{"formula": "InScB2As4", "sg": "I-42m, #121", "xc": "DFT (PBEsol)", "enthalpy of formation [eV per atom]": 0.0}
{"formula": "Ba2MgSe3", "sg": "Immm", "xc": "PET-MAD-S 1.6 (machine-learned potential)", "enthalpy of formation [eV per atom]": -2.0}
{"formula": "Ra4BiP3H4", "sg": "R3m", "xc": "hybrid DFT (HSE06)", "remark": "doubtful: it includes the strain energy of another functional's geometry", "enthalpy of formation [eV per atom]": -0.7}
{"formula": "Sn3GeSe8", "sg": "C2, #5", "xc": "WC", "enthalpy of formation [eV per atom]": -0.3}